First-principles data

Ga₂MgTe₄ (No. 82) by HSEsol -> E_f -0.58 eV atom⁻¹
K5CoO2Se (P4/mmm) by r²SCAN+rVV10 -> E_f -1.27 eV atom⁻¹
IrCu (R-3m) by r2SCAN -> E_f 0.09 eV atom⁻¹
NaAu3O4 (P21/c) by r²SCANh -> E_f -0.45 eV atom⁻¹
CdO₆V₂ (No. 12) by HSE06 -> E_f -2.17 eV atom⁻¹
Ag6SnWS8 (F-43m) by r2SCAN -> E_f -0.30 eV atom⁻¹
BaGeO₃ (No. 2) by r2SCAN -> E_f -2.49 eV atom⁻¹
Na2MnS2 (Ibam) by r²SCAN+rVV10 -> E_f -1.26 eV atom⁻¹
Gd₂HgS₄ (No. 227) by r2SCAN -> E_f -1.72 eV atom⁻¹
D022-Ga₃Ti (No. 139) by r2SCAN -> E_f -0.40 eV atom⁻¹
BaLa₃Te₄ (No. 166) by r²SCAN+rVV10 -> E_f -1.90 eV atom⁻¹
La₂O₁₀RbTaTi₂ (No. 99) by r2SCAN -> E_f -3.37 eV atom⁻¹